Simulation summary

| formula | symmetry | case | theory | remark | mean phonon scattering rate at 0.5 THz due solely to defect-induced IFC changes [ns⁻¹] | mean phonon scattering rate at 1 THz due solely to defect-induced IFC changes [ns⁻¹] | mean phonon scattering rate at 1.5 THz due solely to defect-induced IFC changes [ns⁻¹] | mean phonon scattering rate at 2 THz due solely to defect-induced IFC changes [ns⁻¹] | mean phonon scattering rate at 3 THz due solely to defect-induced IFC changes [ns⁻¹] | mean phonon scattering rate at 4 THz due solely to defect-induced IFC changes [ns⁻¹] |
|---|---|---|---|---|---|---|---|---|---|---|
| Ga1 In1 O4 Zn1 | R3m | Al_i defect, ordered model, q = +3, n_def = 1×10²⁰ cm⁻³, without phonon-carrier scattering | HSE06 (partly with r2SCAN force constants) + T-matrix and Boltzmann transport | the same calculation in r2SCAN missed its lab check on dopants that give free carriers; the defect's scattering is probably a little low; the real, disordered material conducts heat much less well | 0.13 | 2.6 | 66 | 95 | 110 | 150 |